{"compound": "freestanding (001)-oriented monoclinic HfO2 (P21/c) thin film with a thickness of 6 cation layers", "system": "p(2×1), clean surfaces, 1 substitutional La at Hf sites with 1 F at O sites per 53 Å² cell, dopants in the surface cation layer", "method": "PBEsol on r²SCAN+rVV10 geometries", "remark": "the same calculation in r2SCAN+rVV10 missed its lab check", "segregation energy from the film's middle (negative if favorable) [eV per La]": -2.904}